Rh2(fumarate)(terephthalate)(dabco) by r2SCAN-D4 -> E_b(CF4) 24.4 kJ/mol, E_b(NF3) 20.8 kJ/mol, mass density (ρ) 1.04 g/cm3, pore limiting diameter 5.5 Å